DFT results

Crystal  Symmetry  System  Theory  Remark  Result
orthorhombic PdAg5 (100)  #65  thickness t = 6.1 Å  DFT-r2SCAN  -  work function 4.3 eV
bcc gold  -  substitutional titanium (Ti_Au), substituted fraction x = 1/32  PBEsol+DMFT  -  largest lasting moment of a d shell in the paramagnet 0.323 μB; largest instantaneous moment of a d shell 1.668 μB
orthorhombic Y2Au3Al4Sn  #21  gallium atom occupying an aluminum lattice site (Ga_Al) (site 1 of 3), substituted fraction x = 1/12  BEEF-vdW  doubtful: it includes the strain energy of another functional's geometry  substitution energy 0.4 eV
monoclinic NaZr2VF11  #12  -  DFT-PBEsol  -  largest spin moment on one atom 2.280 μB
orthorhombic MnAl2Ge (001)  #63  thickness t = 7.9 Å  DFT-PBEsol  -  work function 3.7 eV
Cs2MgBr2Cl2  I4/mmm  -  DFT-HSE06  doubtful  Poisson's ratio (Hill average) 0.292; transverse speed of sound in a polycrystal 1.492 km/s; elastic Debye temperature 152.6 K
orthorhombic PuNiC2 (010)  #38  thickness t = 6.8 Å  HSE03  -  work function 3.9 eV
cubic Ti6In2N (111)  #225  thickness t = 4.8 Å  DFT-r2SCAN  -  surface energy 1.8 J/m²